Simulation summary

[rev-vdW-DF2] CF2O adsorbed on Pt(111): d_O–C of the adsorbed species = 1.18 Å, d_C–F of the adsorbed species = 1.33 Å
[rev-vdW-DF2] CO2 adsorbed on Ni-terminated δ-Ni2Si(100) (axes b < a < c) precovered with 5.7 CO per nm², 1.05 nm² cell: d_O–C of the adsorbed species = 1.17 Å